DFT results

| crystal | symmetry | system | theory | remark | cell volume per atom [Å^3/atom] |
|---|---|---|---|---|---|
| yttrium scandium aluminum oxide Y2ScAlO6 | #148 | - | SevenNet-l3i5 (machine-learned potential) | - | 11.7 |
| TaCo intermetallic | #221 | -2% (001) biaxial strain | GGA-PBEsol | not the ground state | 14.0 |
| MgZnO2 | Cm | - | MACE-MPA-0 (machine-learned potential) | - | 12.3 |
| vacancy-ordered double perovskite Rb2SeBr6 | - | +1.2% [111] uniaxial strain | GGA-PBEsol | - | 32.1 |